Calculated properties

r2SCAN meta-GGA predicts that La4ZnPdN4 (space group Cmmm) has a computed band gap of 0.00 eV.

Experiment gives GaAs0.5Sb0.5 (alloy, F-43m) a band gap of 0.81 eV. HSE06 hybrid DFT gives Ga2SbAs (space group Cm) (Cm configuration, 54% heteroatomic pairs) a computed band gap of 0.25 eV.

HSE06+D3(BJ) gives C4H9PO4S (space group Pc) a computed band gap of 5.34 eV.

MVS gives GdPdAl (space group P-62m) a computed band gap of 0.00 eV.

HSE06 hybrid DFT predicts that TiNi2Si6 (space group P-3m1) (ε_biax = -1% in the (0001) plane) has a computed band gap of 0.00 eV.

HSE06 hybrid DFT gives InGaAl5P7 (space group R3m) a computed band gap of 1.78 eV.

HSE06 hybrid DFT predicts that Zr2STe3 (space group Pm) has a computed band gap of 0.00 eV.

DFT (PBEsol) gives Cs2LuInI6 (space group P4/mmm) a computed band gap of 0.00 eV.